Formula & Space group & System & Theory & Remark & Result \\
\hline
LiAgB2C2 & P-3m1 & - & PET-OMat-S (machine-learned potential) & without LO-TO splitting & ω_max(Γ) 1081 cm⁻¹ \\
Pb₃Sn₃S₅Se & #8 & - & PET-OMat-S (machine-learned potential) & - & atomic volume 26.7 A^3/atom \\
SrMgCuSb₂ & #156 & - & LAK & - & atomic volume 28.9 A^3/atom \\
HfZrTiSe₆ & - & nanosheet, both in-plane lattice constants changed by +1.5% & RPBE & - & EA 5.18 eV \\
Ag₄CuInSn₂ & #6 & - & PET-OMat-S (machine-learned potential) & - & atomic volume 20.0 A^3/atom \\
GaAl₂As₃ & #156 & uniaxially strained by -0.8% along [11̄00] & GGA-PBEsol & doubtful & static relative permittivity 12.9 \\
orthorhombic barium titanate & - & uniaxially strained by +2% along [010] & GGA-PBEsol & - & hole conductivity effective mass (directional harmonic mean) 1.216 mₑ; strain energy 3.026 meV/atom; uniaxial stress (tension positive) 3.973 GPa \\
W₃MoSe₆Te₂ & #25 & shear strain of +5.4% between the [010] and [001] directions & rSCAN & - & electron band mass 0.71 mₑ \\